Calculated properties

Compound & System & Theory & Remark & Result \\
\hline
Pca2_1 Hf0.5Zr0.5O2:(La,Ce) with 6.25% La and 3.12% Ce on the cation sublattice and 1.56% charge-compensating V_O on the O sublattice & σ = 0, one Zr15Hf14La2CeO63 SQS supercell, coherent polarization reversal with polar/spacer layer exchange & r²SCAN+rVV10 & this method missed its lab check; real films switch at far lower fields & intrinsic coercive field for forward switching, from the steepest slope of the energy path 9.8 MV/cm; intrinsic Ec from the steepest slope of the path (backward) 8.1 MV/cm \\
O* on W(100) & 1.2 oxygen atoms per square nanometre, energetically most favourable site & rev-vdW-DF2 & - & O height above the topmost atoms of the clean surface 1.47 Å; shortest O–W distance 1.95 Å; Bader charge on O -1.02 e \\
reaction Ir(EtCp)(chd)* → Ir(EtCp)* + chd* on Ir(211) precovered with 7.7 CO per nm² & 1.82 nm² cell, chd: 1,3-cyclohexadiene & harmonic transition-state theory on r²SCAN+rVV10//rev-vdW-DF2 & the same calculation in rev-vdW-DF2 missed its lab check on clean surfaces' barriers; an adsorbate's ring lies on the surface, and has nearly left its metal; the barrier may be far too high, as the path may not begin at the reactant's lowest pose; the saddle has no imaginary mode on a rigid slab; may be too fast, as any rise to the separated fragments isn't counted & log10 of the rate constant of the forward reaction in s⁻¹ at 200 °C -3.1; log10 of the rate constant of the forward reaction in s⁻¹ at 300 °C 0.0; log10 of the rate constant of the forward reaction in s⁻¹ at 400 °C 2.1 \\
single Zr adatom on the Rh(111) surface & - & GGA-PBEsol & the same calculation in r2SCAN+rVV10 missed its lab check on metal adatoms & adsorption energy referenced to the isolated gas-phase atom (negative if bound) -8.209 eV \\